Calculated properties

With LAK ΔSCF on r²SCAN geometries, we obtain for an O atom (neighbours Ga at 1.88 Å (which has 4 O), Zn at 1.94 Å (4 O), In at 2.09 Å (4 O), Zn at 2.44 Å (5 O); 3.27 Å from the defect) at interstitial H (charge -1; as H on metal; nearest metals In at 1.8 Å, In at 2.0 Å, Ga at 2.7 Å, Zn at 2.7 Å and Zn at 3.0 Å) in InGaZnO4 with an amorphous structure (remark: not checked against measurements; a learned potential made the glass; usually not the lowest form at this charge; includes a lasting rearrangement of the glass; without the cell's charged background, about 0.2 eV higher per unit of positive charge) an oxygen 1s core-level binding energy minus its mean value in the film without defects of 0.22 eV.

With B2GP-PLYP-D3(BJ)//ωB97X-D3(BJ), we obtain for the process e⁻ + Si(SiH3)F3 → SiF3 + SiH3⁻ (dissociative attachment, gas phase) (remark: not checked against measurements) a thermochemical threshold at 0 K of 2.25 eV.

Calculations on a full inhibitor layer of (dimethylamino)trimethylsilane (bound by SiMe3(NMe2) + H* → SiC3H9* + C2H7N) on amorphous MoO3 with 4.1 OH per nm² (a model of molybdenum's native oxide) (1.46 nm² cell, 2.7 molecules per nm²) with optB88-vdW//r²SCAN+rVV10 (remark: r2SCAN+rVV10 missed its lab check on layers' densities and losses; one patch of a glass that a learned potential made) yield a total reaction energy of the layer divided by its number of molecules of -1.03 eV and a re-adsorption reaction energy of the least strongly bound molecule of -0.93 eV.

With B2GP-PLYP-D3(BJ)//ωB97X-D3(BJ), we obtain for the gas-phase dissociation HfH → Hf + H (remark: not checked against measurements; an atom's spin-orbit lowering may be too small) a dissociation energy at 0 K of 2.65 eV.

Calculations on the elementary step HCOOH* + F* → HCOO* + HF* on Rh(111) with RPBE//rev-vdW-DF2 (remark: not checked against measurements) yield a Δ_rE for separately adsorbed species of -0.55 eV.

With r²SCAN+rVV10//rev-vdW-DF2, we obtain for gaseous In2I6 in the saturated vapor over solid In2I6 (molecular crystal, space group P21/c, 2 formula units per primitive cell, hypothetical packing copied from the Ga analogue) (remark: the same calculation in rev-vdW-DF2 missed its lab check on differences between like compounds; melting and decomposition are ignored; the real compound may be bridged, and far less volatile) an equilibrium mole fraction at the temperature corresponding to a vapor pressure of 1 mmHg of 0.92.

With HSE06 (relaxed in HSE06), we obtain for O_i defect in amorphous In-Ga oxide, cation ratio In:Ga = 2:1 (Fermi level at the conduction band minimum, against ½O2) (remark: a learned potential made the glass; not checked against measurements, and a related check on crystals missed) a formation energy standard deviation among defect sites, charge 0 of 0.22 eV, a formation energy standard deviation among defect sites, charge -1 of 0.25 eV and a formation energy standard deviation among defect sites, charge -2 of 0.34 eV.

With transition-state theory on optB88-vdW//r²SCAN+rVV10, we obtain for the reaction MoF6 → MoF6* (between the inhibitors) at a full inhibitor layer of bis(dimethylamino)dimethylsilane (bound by SiMe2(NMe2)2 → SiC4H12N* + C2H6N*; 1.1 per nm²), less one molecule per cell, on bare TiN(100) (1.78 nm² cell, gas at 10 Pa) (remark: not checked against measurements; a lower path may exist; from a constrained structure, not a true saddle; the top may be a constrained point on the way into the layer; with estimated vibrations) a log10 of the first-order rate constant for reaction of the adsorbed species, in s⁻¹, at 400 °C of -10.7.